DFT results

GeSiS glass (atomic ratio Ge:Si:S = 50:11:39) by r2SCAN with HSE06's shift (remark: a learned potential made the glass) → refractive index at 1550 nm 3.367
AsTeSe glass (atomic ratio As:Te:Se = 33:39:28) by r2SCAN with HSE06's shift (remark: a learned potential made the glass) → refractive index at 1550 nm 3.834